Crystal & Case & Theory & Remark & Reactive adsorption energy from the gas (negative if exothermic) [eV] \\
\hline
NO on 1 ML CH3-capped Si(111) (one CH3 atop each top Si) & coverage 0.87 per nm², reacted: split into N (on Si) and O (on Si), 1 N-O bond opened & r2SCAN+rVV10 & not checked against measurements; other products may be lower & -4.29 \\